First-principles data

r²SCAN+rVV10 predicts that a capacitor at V = 0 (film: wurtzite Al$_{0.67}$Sc$_{0.33}$N (0001), both electrodes: TiN (111) with Ti termination) (8 cation planes thick, ordered alloy with zigzag chains of the rarer cation, at -1% biaxial strain, rock-salt TiN strained to fit the film, abrupt single-domain model, planes counted from the interface that the polarization points away from) (remark: not checked against measurements; the electrode is strained by up to 6.5%) has a mean cation Bader charge in cation plane 1 of 2.15 e, a mean cation Bader charge in cation plane 2 of 2.23 e, a mean cation Bader charge in cation plane 3 of 2.23 e, a mean cation Bader charge in cation plane 4 of 2.22 e, a mean cation Bader charge in cation plane 5 of 2.22 e and a mean cation Bader charge in cation plane 6 of 2.22 e.
r²SCAN gives wurtzite AlN with 4.17% Zn on the cation sublattice and 4.17% O on the anion sublattice (cell and ions relaxed to zero stress, one Al$_{46}$Zn$_{2}$N$_{46}$O$_{2}$ SQS cell, single ferroelectric domain) (remark: not checked against measurements) a piezoelectric constant e33 of 1.44 C/m², a piezoelectric constant e31 of -0.55 C/m², a piezoelectric constant e15 of -0.30 C/m² and a piezoelectric constant e31,f of a clamped film of -0.95 C/m².
scalar-relativistic r²SCAN predicts that an isolated system of one neutral gallium atom and one neutral tellurium atom (different orbitals for different spins, lowest state found) has a net number of unpaired spins (0.8 Å apart) of 1, a net number of unpaired spins (0.9 Å apart) of 1, a net number of unpaired spins (1 Å apart) of 1, a net number of unpaired spins (1.1 Å apart) of 1, a net number of unpaired spins (1.2 Å apart) of 1 and a net number of unpaired spins (1.3 Å apart) of 1.
r²SCAN-D4//ωB97X-D3(BJ) gives the gas-phase reaction H2O + Si(NH2)4 → NH3 + Si(OH)(NH2)3 (second reactant: a molecular model of an amino group; surface modeled: silicon nitride) (remark: not checked against measurements) an activation enthalpy at 298 K (from separated reactants, singlet path) of 59.8 kJ/mol.
scalar-relativistic LDA gives an isolated system of one neutral manganese atom and one neutral copper atom (lowest electronic state found, classical scattering, repulsive part of the potential, vs. center-of-mass energy) (remark: not checked against measurements) a momentum-transfer cross section (at 100 eV) of 3.21 Å², a momentum-transfer cross section (at 300 eV) of 1.97 Å², a momentum-transfer cross section (at 1000 eV) of 1.05 Å² and a momentum-transfer cross section (at 3000 eV) of 0.559 Å².
r²SCAN gives I on Ge's site in zinc-blende GeSi (F-43m) a Bader charge of the I atom (defect charge +2) of -0.31 e and a Bader charge of the I atom (defect charge 0) of -0.35 e.
HSE06 ΔSCF on r²SCAN geometries gives an In atom (with a share of the trapped electrons; neighbours O at 2.10, 2.12, 2.18 and 2.30 Å; nearest metal In at 2.87 Å; 5.38 Å from the defect) at interstitial H (charge -1; as a hydroxyl; nearest metals In at 2.6 Å, In at 2.7 Å, In at 3.0 Å, In at 3.1 Å and In at 3.2 Å) in amorphous In2O3 (remark: not checked against measurements; a learned potential made the glass; it may ionize in a larger cell; metals trap two of the electrons, and in HSE06 such forms are almost never as stable as charge +1; includes a lasting rearrangement of the glass; without the cell's charged background, about 0.2 eV higher per unit of positive charge) a core-level In 3d binding-energy shift (relative to its element's mean in the defect-free film) of -0.42 eV.
LAK on r²SCAN geometries gives a Ga atom (bonded to 4 O; 3.86 Å from the defect) at interstitial H (charge -1; as H on metal; nearest metals Zn at 1.7 Å, In at 2.1 Å, Zn at 2.3 Å, Ga at 2.6 Å and In at 3.2 Å) in a-InGaZnO (In:Ga:Zn = 1:1:2) (remark: such values missed their lab check; a learned potential made the glass; usually not the lowest form at this charge) a quadrupole coupling C_Q of ⁷¹Ga of -15.2 MHz.
r²SCAN predicts that Hg on Si's site in beta-Si3N4 (P63/m) (net spin 2 μB at charge 0 and 1 μB at charge -1) (remark: from an extrapolated curve; such values missed their lab check) has a relaxation energy (charge 0, from the geometry of charge -1) of 0.47 eV and a Huang Rhys factor (charge 0, from the geometry of charge -1) of 8.8.
PBEsol ΔSCF on r²SCAN+rVV10 geometries predicts that a surface Ru atom (bonded to 9 Ru, and to Cl of the adsorbate; 1.2 Å below the adsorbate-free surface's top heavy atom; one of 4 alike) beside reacted MoCl5 (split into Cl4Mo (on Ru) and Cl (on Ru)) on Ru(0001) surface with a 1/4 ML p(2×2) oxygen adlayer in hcp hollow sites (surface coverage 0.99 nm⁻²) (remark: its lab check passed, but had no case like this; other products may be lower) has a core-level Ru 3d5/2 binding energy (from the Fermi level, calibrated to one measured line) of 279.64 eV and a core-level Ru 3d5/2 binding-energy shift (relative to the substrate's own line) of -0.35 eV.
RPBE//rev-vdW-DF2 predicts that SiI$_{3}$CH$_{2}$CHCH$_{2}$ adsorbed on the NiSi (010) facet terminated by nickel and silicon (b axis shortest, c axis longest) (remark: the same calculation in rev-vdW-DF2 missed its lab check) has an adsorption energy (negative if bound) of -0.54 eV and a formation energy (against CH4(g), SiH4(g), HI(g) and H2(g)) of 0.95 eV.
DFT-LDA predicts that Pca2₁ Hf$_{0.5}$Zr$_{0.5}$O$_{2}$ with Ga on 6.25% and Ta on 6.25% of the cation sites (stress-free, one Hf$_{14}$Zr$_{14}$Ga$_{2}$Ta$_{2}$O$_{64}$ SQS, monodomain, 1 = long axis, 3 = polarization direction with fluorite as the nonpolar reference) (remark: not checked against measurements) has an elastic constant C44 of 83 GPa, an elastic constant C55 of 88 GPa and an elastic constant C66 of 123 GPa.